Calculated properties

We ran PBEsol on HSE06 geometries on interstitial hydrogen adjacent to substitutional tin on the gallium site in zincblende gallium arsenide (charge +1, spin 1/2, about C3v symmetry, nucleus: Ga with 4 As at 2.45 to 2.47 Å, 4.09 Å from the atom with the most spin, mean of 3 alike) (remark: this charge is never the stable one) and found that its net spin on the atom (in its Voronoi cell) is 0.019 electrons. We ran HISS on substitutional carbon on the nitrogen site in sinoite (disilicon dinitride oxide) (N↑ − N↓ equivalent to 1 μB at q = 0 and 0 μB at q = -1) (remark: such values missed their lab check) and found that its emission width at 0 K (electron capture at charge 0) is 0.69 eV and its emission width at 0 K (hole capture at charge -1) is 0.69 eV. When Ag on Zn's site next to N on O's site in wurtzite ZnO [P63mc] (charge +3, spin 1/2, about Cs symmetry, nucleus: O with 3 Zn at 1.93 to 2.02 Å and 1 Ag at 2.00 Å, 3.11 Å from the atom with the most spin, mean of 2 alike) is calculated with PBEsol on HSE06 geometries, the isotropic ¹⁷O hyperfine coupling a is -3.81 MHz, the axial ¹⁷O hyperfine coupling b (A∥ = a + 2b) is 1.77 MHz, the quadrupole coupling eQVzz/h of ¹⁷O is -2.54 MHz and the net spin on the atom (in its Voronoi cell) is -0.011 electrons. When the aqueous cleavage of the Si-O bond of SiF3-OGa(OH)2(H2O) (a cluster model of a silicate of Ga) by HF2⁻ (3 further explicit waters, etchant at 1 mol/L, associative path) is calculated with PBE0-D3(BJ)/SMD//B3LYP-D4 (remark: this method missed its lab check; includes the metal's uptake of water; the metal may hold too few waters; forms with a further bridge, which can be much lower, were left out), the Gibbs energy of the fourth intermediate relative to the separated reactants (adduct, 25 °C) is -10.7 kJ/mol, the Gibbs energy of the fifth transition state relative to the separated reactants (Si-O breaks, 25 °C) is -9.6 kJ/mol and the Gibbs energy of the product complex relative to the separated reactants (25 °C) is -23.4 kJ/mol. We ran LAK on r²SCAN geometries on an O atom (bonded to 4 Zn; 3.97 Å from the defect) at an O vacancy with one H 2.7 Å away (charge -1; as H on metal; the missing O was bonded to 2 In and 2 Zn; the metals nearest to the vacant site are In at 1.7 Å, Zn at 1.9 Å, In at 2.0 Å, Zn at 2.7 Å and Ga at 3.6 Å) in a-InGaZnO (In:Ga:Zn = 5:1:6) (remark: such values missed their lab check; a learned potential made the glass; it may ionize in a larger cell; metals trap two of the electrons, and in HSE06 such forms are almost never as stable as charge +1) and found that its quadrupole coupling C_Q of ¹⁷O is 2.29 MHz. When potassium diffusing by the vacancy mechanism in hexagonal AlCTi2 [No. 194] (substituting for Al, as a complex with a vacant Al site) is calculated with PBEsol on r²SCAN geometries (remark: not checked against measurements; a structure wasn't relaxed in its final electronic state; activation energies built on it missed their lab check), the migration barrier (within the (001) plane) is 0.81 eV and the top of the highest hop in which the guest moves (above the lowest guest-vacancy pair) is 0.22 eV. When Au on Si's site next to interstitial vanadium (V, which isn't a vacancy) in diamond cubic Si [Fd-3m] (charge 0, spin 1, about C3v symmetry, nucleus: Si with 4 Si at 2.35 to 2.36 Å, 8.22 Å from the atom with the most spin, mean of 3 alike) is calculated with PBEsol on HSE06 geometries (remark: the isotropic part lacks core polarization), the isotropic ²⁹Si hyperfine coupling a is 2.69 MHz and the axial ²⁹Si hyperfine coupling b (A∥ = a + 2b) is 0.55 MHz. When substitutional bismuth on the tantalum site in orthorhombic tantalum(V) nitride (Ta3N5) [No. 63] (Wyckoff 4c, CN = 6 (N), d_avg = 2.08 Å, μ_i = μ_i(elemental phase)) is calculated with rev-vdW-DF2 with HSE06 band edges (remark: not checked against measurements), the formation energy with Fermi level in mid gap is 7.24 eV and the most stable charge with Fermi level in mid gap is 0.00 e. We ran PBEsol on the band of the C-C stretch of CH bonded to two C, Mo and Pt (mixed with the bend of CH bonded to two C and three Mo; skeletal bend at CH bonded to two C and three Mo; the lower in wavenumber of 2 such; one mode per cell) at the reacting site after the step Pt(MeCp)Me3 → Pt(MeCp)Me2* + Me* on clean (110) surface of molybdenum (1.1 nm² per periodic cell) (remark: such values missed their lab check in r2SCAN+rVV10; other bonds also changed, which the equation doesn't show; the product may have lower forms) and found that its harmonic wavenumber is 747 cm-1. When RuCl4* on Al-terminated RuAl(100) precovered by C2H5* at 4.7 nm⁻² (slab cell with a surface area of 1.07 nm²) is calculated with RPBE//rev-vdW-DF2 (remark: the same calculation in rev-vdW-DF2 missed its lab check on clean surfaces; the layer rearranges into a higher form than its reference, and a lower one may exist), the adsorption energy (negative if bound) is -1.74 eV and the change in adsorption energy from the clean surface (positive if weaker) is 3.76 eV. We ran r2SCAN on an In atom (neighbours O at 2.06, 2.10, 2.14, 2.14 and 2.18 Å; nearest metal Zn at 3.01 Å) in a-InGaZnO (In:Ga:Zn = 1:3:6) (quenched structure 7, no defects) (remark: not checked against measurements; a learned potential made the glass) and found that its initial-state In 1s binding-energy shift (relative to its element's mean in the defect-free film) is 0.03 eV. When the reaction GeH4(g) → GeH3* + H* (dissociative adsorption) at two neighbouring top atoms (bare C and bare C) on otherwise H-covered 4H-SiC(000-1) (in-plane supercell area 0.98 nm²) is calculated with r²SCAN+rVV10, the length of the new Ge-C bond in the product is 1.96 Å and the length of the new H-C bond in the product is 1.10 Å. When an O vacancy with extra NH, near the a-Al2O3/a-SiO2 interface (d_int = 1.2 Å (in a-Al2O3, from interface #1)) is calculated with HSE06 (remark: one site in one model), the net spin moment (charge state 0) is 0.00 μB. When a Ga dangling bond backed by two As atoms and one O atom near the Al2O3 interface with the cation-terminated (001) face of In0.5Ga0.5As (0.5 Å into the In0.5Ga0.5As from interface 2, the lower cation-terminated (001) face of In0.5Ga0.5As against Al2O3, total charge 0, reaction: Ga-H + NH3 → Ga-NH2 + H2) is calculated with RPBE + transition-state theory with a kT/h prefactor (remark: one path at one site in one model; not checked against measurements), the log10 of the zero-point-corrected forward rate per second (at 125 °C) is -1.9, the log10 of the zero-point-corrected forward rate per second (at 400 °C) is 4.4, the log10 of the zero-point-corrected reverse rate per second (at 125 °C) is -2.7 and the log10 of the zero-point-corrected reverse rate per second (at 400 °C) is 3.9. We ran r2SCAN on the Σ = 5 (210) symmetric tilt boundary about [001] in fcc copper decorated with substitutional scandium (boundary area 0.14 nm² per scandium atom, laterally clamped tension normal to the boundary at 0 K, bicrystal with 30 sites, least width 3.6 Å, boundary spacing 12 Å, clean bicrystal length as gauge length, tension counted positive) (remark: a rearranged structure's, as it has already given way in part) and found that its normal stress (at 12% strain) is 10.2 GPa, its normal stress (at 15% strain) is 10.9 GPa, its normal stress (at 18% strain) is 12.1 GPa, its normal stress (at 21% strain) is 12.9 GPa, its normal stress (at 22.5% strain) is 13.0 GPa and its normal stress (at 23.25% strain) is 13.0 GPa. We ran B2GP-PLYP-D3(BJ)//ωB97X-D3(BJ) on the gas-phase ion-pair formation e⁻ + Co(EtCp)(OH) → Co(OH)⁺ + EtCp⁻ + e⁻ (remark: not checked against measurements) and found that its thermochemical threshold energy at 0 K is 9.75 eV. We ran PBEsol on HSE06 geometries on substitutional silicon on the aluminum site adjacent to substitutional hafnium on the aluminum site in θ-alumina [No. 12] (charge -1, spin 1/2, on the Al site with 4 O at a mean 1.77 Å and the Al site with 6 O at a mean 1.93 Å, about Cs symmetry, nucleus: O with 2 Al at 1.76 to 1.78 Å and 1 Hf at 2.04 Å, 2.04 Å from the atom with the most spin, mean of 2 alike) and found that its isotropic ¹⁷O hyperfine coupling a is -25.6 MHz, its axial ¹⁷O hyperfine coupling b (A∥ = a + 2b) is -7.22 MHz, its quadrupole coupling eQVzz/h of ¹⁷O is -1.62 MHz and its net spin on the atom (in its Voronoi cell) is 0.065 electrons. We ran r2SCAN on an O atom (bonded to 3 Ga; 2.78 Å from the defect) at an O vacancy holding two H (charge +2; as one H on metal and a hydroxyl; the missing O was bonded to 3 Ga; nearest metals Ga at 1.9 Å, Ga at 2.3 Å, Ga at 2.5 Å, Ga at 2.7 Å and Ga at 2.9 Å) in Ga2O3 with an amorphous structure (remark: not checked against measurements; a learned potential made the glass; without the cell's charged background, about 0.2 eV higher per unit of positive charge; with the core hole its sign may differ) and found that its initial-state O 1s binding-energy shift (relative to its element's mean in the defect-free film) is -0.54 eV and its initial-state O 1s binding-energy shift (relative to the same atom without the defect) is -0.12 eV. We ran r²SCAN+rVV10 on a loss peak (mostly the C-H stretch of CH3 bonded to C; the higher in wavenumber of 2 such) in the infrared difference spectrum (after less before, reacting groups only, field normal to the surface, 20 cm-1 line width) of the step Et* + H* → C2H6 (earlier: C2H6 dissociates at a bond to H) on clean (111) surface of rhodium (1.0 nm² per periodic cell) (remark: such values missed their lab check in r2SCAN+rVV10; the product may have lower forms) and found that its harmonic wavenumber is 3003 cm-1. When lanthanum diffusing by the vacancy mechanism in hexagonal pentatitanium trisilicide (Ti5Si3) [No. 193] (substituting for Ti, as a complex with a vacant Ti site) is calculated with PBEsol on r²SCAN geometries (remark: not checked against measurements), the solute-vacancy binding energy (positive if they attract) is 0.55 eV. When Ti on Mg's site next to interstitial H in MgO [Fm-3m] (charge 0, spin 1/2, about Cs symmetry, nucleus: O with 5 Mg at 2.00 to 2.25 Å, 1 H at 2.01 Å and 1 Ti at 2.18 Å, 2.18 Å from the atom with the most spin) is calculated with HSE06, the isotropic ¹⁷O hyperfine coupling a is 4.66 MHz, the axial ¹⁷O hyperfine coupling b (A∥ = a + 2b) is -4.77 MHz, the net spin on the atom (in its Voronoi cell) is 0.023 electrons, the net s spin on the atom (in its PAW sphere) is -0.001 electrons and the net p spin on the atom (in its PAW sphere) is 0.007 electrons. We ran ωB97M-V/SMD//B3LYP-D4 on the aqueous In(OH)2(H2O)-NH2 + H3PO4 reaction (In–N cleavage, InN cluster model) (with 3 extra explicit water molecules and 1 M etchant, route where the new group first attaches to the metal) (remark: this method missed its lab check; the metal has fewer neighbors than in many solids, so may react far more easily than its film; the metal may hold too few waters; ωB97M-V's barriers on metals are below measured ones) and found that its gas-phase electronic part of the Gibbs energy barrier at 25 °C is 161.6 kJ/mol, its continuum solvation part of the Gibbs energy barrier at 25 °C is -95.0 kJ/mol, its zero-point part of the Gibbs energy barrier at 25 °C is -8.4 kJ/mol, its thermal enthalpy part of the Gibbs energy barrier at 25 °C is 1.5 kJ/mol and its entropic (-TΔS) part of the Gibbs energy barrier at 25 °C is -4.8 kJ/mol. When a surface O atom (bonded to 3 La, and to Si of the adsorbate; 0.5 Å above the adsorbate-free surface's top heavy atom) beside reacted SiH2Cl2 (split into ClH2Si (on La and O) and Cl (on La)) on pristine (0001) facet of hexagonal-phase La2O3 (coverage 0.83 × 10¹⁴ cm⁻²) is calculated with HSE06 ΔSCF on r²SCAN+rVV10 geometries (remark: its lab check passed, but had no case like this; other products may be lower; a little less sure, as it converged slowly), the core-level O 1s binding energy (from the vacuum level of the adsorbate-free surface, calibrated to one measured line) is 535.53 eV. We ran PBEsol on a single Sb adatom at an A step (with a square microfacet) of Ru(0001) (remark: the same calculation in r2SCAN+rVV10 missed its lab check on barriers) and found that its hopping barrier on the upper terrace is 0.197 eV, its hopping barrier along the step's foot is 0.605 eV, its barrier for descending the step by a hop, from its upper edge is 0.452 eV, its Ehrlich-Schwoebel barrier by a hop (descent saddle less terrace saddle) is 0.378 eV, its barrier for descending the step by exchange, from its upper edge is 0.897 eV and its Ehrlich-Schwoebel barrier by exchange (descent saddle less terrace saddle) is 0.822 eV. When N on O's site near the interface of amorphous HfO2 on amorphous In2O3 (2.3 Å into the amorphous In2O3 from interface 1) is calculated with HISS (remark: one site in one model; shallow levels aren't counted; includes a wider rearrangement of the stack; its depth differs with its charge), the stable charge with the Fermi level at the VBM of amorphous In2O3 is 7 e and the stable charge with the Fermi level at the CBM of amorphous In2O3 is -1 e. We ran r2SCAN on a vacancy on the oxygen sublattice adjacent to substitutional scandium on the zirconium site in monoclinic zirconia [No. 14] (ground-state structure at each charge state q) (remark: not checked against measurements) and found that its lowest principal value of the elastic dipole (positive if it expands the crystal) (charge +1, Fermi level at the valence band top) is -5.7 eV, its middle principal value of the elastic dipole (positive if it expands the crystal) (charge +1, Fermi level at the valence band top) is -1.0 eV and its highest principal value of the elastic dipole (positive if it expands the crystal) (charge +1, Fermi level at the valence band top) is 1.2 eV. When an O atom (bonded to 2 Al at 1.82 to 1.86 Å and 1 Ga at 2.06 Å; 2.8 Å from the defect's centre; 0.8 Å into the amorphous Al2O3 from the interface at the Ga face (0001) of Al0.25Ga0.75N) at an N vacancy with added F (charge 0; 0.6 Å into the Al0.25Ga0.75N from the interface at the Ga face (0001) of Al0.25Ga0.75N) in a stack of Al2O3 on Al0.25Ga0.75N(0001) is calculated with PBEsol ΔSCF on HSE06 geometries (remark: atoms' shifts narrowly missed their lab check; one small model of the interface; the glass has partly ordered), the core-level O 1s binding-energy shift (relative to the same atom without the defect) is -0.38 eV, the initial-state part of the O 1s shift (relative to the same atom without the defect) is -0.14 eV and the final-state (screening) part of the O 1s shift (relative to the same atom without the defect) is -0.24 eV. When bismuth diffusing by the vacancy mechanism in cubic titanium carbide (TiC) [No. 225] (substituting for Ti, as a complex with a vacant Ti site) is calculated with optB86b-vdW on r²SCAN geometries (remark: not checked against measurements; a lower path may be missing; activation energies built on it missed their lab check), the migration barrier (in all three dimensions) is 5.62 eV and the top of the highest hop in which the guest moves (above the lowest guest-vacancy pair) is 5.62 eV. We ran r²SCAN+rVV10 on a surface Pt atom (bonded to H and 9 Pt; 0.1 Å above the adsorbate-free surface's top heavy atom) beside reacted AsH3 (split into As (on Pt) and 3 × H (on Pt)) on clean (111) surface of platinum (coverage 0.94 × 10¹⁴ cm⁻²) (remark: other products may be lower) and found that its bond length Pt-H is 1.54 Å, its shortest bond length Pt-Pt is 2.72 Å and its longest bond length Pt-Pt is 2.87 Å. We ran PBEsol on r²SCAN geometries on interstitial chromium in cubic niobium (Nb) [No. 229] (remark: not checked against measurements) and found that its solution energy (against bulk Cr) is 3.18 eV. We ran r²SCAN+rVV10 on the Ruddlesden-Popper phase Ba4Zr3O10 ((001) film, -2% biaxial strain, Cmce, axes of the ideal Ruddlesden-Popper cell with a ≤ b) (remark: not checked against measurements; the Ruddlesden-Popper cell can't hold tilts that may lower it) and found that its lattice constant a is 4.109 Å, its lattice constant b is 4.109 Å, its lattice constant c is 30.642 Å, its volume per formula unit is 258.69 Å³ and its mean bond angle at the anions that join octahedra is 171.7 degrees. When a vacancy on the oxygen sublattice adjacent to substitutional barium on the hafnium site in monoclinic hafnium oxide [No. 14] (charge +1, spin 1/2, on the O site with 3 Hf at a mean 2.08 Å, about C1 symmetry, nucleus: Hf with 7 O at 2.01 to 2.27 Å, 4.07 Å from the atom with the most spin) is calculated with HSE06 (remark: this charge is never the stable one; the isotropic part lacks core polarization), the isotropic ¹⁷⁷Hf hyperfine coupling a is 4.09 MHz and the axial ¹⁷⁷Hf hyperfine coupling b (A∥ = a + 2b) is 1.11 MHz.